compound  case  theory  remark  result
α-cristobalite SiO2(101) surface with 4.9 single silanol groups per nm²  O atom (in a molecule with no bond to the surface; bonded to C and Si; accepting an H bond from O; one of 3 alike) of intact adsorbed SiPh(OMe)3, θ = 0.61 nm⁻²  r2SCAN ΔSCF on r2SCAN+rVV10 geometries  its lab check passed, but had no case like this  O 1s binding energy (referenced to the vacuum level of the adsorbate-free surface, calibrated to one measured line) 538.58 eV; O 1s binding energy shift relative to the substrate peak 0.61 eV; initial-state part of BE(O 1s) − BE(substrate O 1s) 0.70 eV; final-state term of ΔEB(O 1s) relative to the substrate peak -0.09 eV
hydroxylated α-Al2O3 (0001) facet with bridge-bonded OH at a surface concentration of 15.3/nm²  O atom (in C10H14IrO4; bonded to C and Ir; O-C 1.29 Å, O-Ir 2.05 Å) of the adsorbed product of the step O-H* + Ir(acac)3 → O-Ir(acac)2* + Hacac, θ = 0.73 nm⁻²  PBEsol ΔSCF on r2SCAN+rVV10 geometries  its lab check passed, but had no case like this; the product may have lower forms  O 1s binding energy (referenced to the vacuum level of the adsorbate-free surface, calibrated to one measured line) 535.95 eV; O 1s binding energy shift relative to the substrate peak 1.61 eV
hydroxylated monoclinic HfO2(-111), with 2.3 terminal OH, 2.3 bridging OH and 2.3 H2O per nm²  O atom (in CHO2; bonded to C; accepting 3 H bonds from O) of reacted HCOOH (split into CHO2 (on Hf) and H (on O)), coverage 0.76 per nm²  r2SCAN ΔSCF on r2SCAN+rVV10 geometries  its lab check passed, but had no case like this; other products may be lower  O 1s binding energy (referenced to the vacuum level of the adsorbate-free surface, calibrated to one measured line) 536.90 eV; O 1s binding energy shift relative to the substrate peak 2.16 eV; initial-state part of BE(O 1s) − BE(substrate O 1s) 0.91 eV; final-state term of ΔEB(O 1s) relative to the substrate peak 1.25 eV